Computed values

tetragonal Ge1 Pt5 Sc1 [P4/mmm]; r²SCAN; shear modulus: 86 GPa; Young's modulus: 227 GPa
orthorhombic Al1 As3 Ca3 [Pnma]; r2SCAN+rVV10; shear modulus: 34 GPa; Young's modulus: 85 GPa
cubic Al4 Ga1 S8 [F-43m]; r2SCAN+rVV10; shear modulus: 23 GPa; Young's modulus: 63 GPa
monoclinic Cd1 Te3 Zn2 [Cc]; r2SCAN+rVV10; shear modulus: 20 GPa; Young's modulus: 54 GPa
Ba9Ge4O [I4/m]; r²SCAN; shear modulus: 15 GPa; Young's modulus: 39 GPa
orthorhombic Ba2 Ca1 H6 [Pnma]; r2SCAN+rVV10; shear modulus: 20 GPa; Young's modulus: 50 GPa
rhombohedral F6 Hf1 Mg1 [R-3]; r²SCAN; shear modulus: 25 GPa; Young's modulus: 43 GPa
Cs2HfI6 [Fm-3m]; r2SCAN+rVV10; shear modulus: 8 GPa; Young's modulus: 20 GPa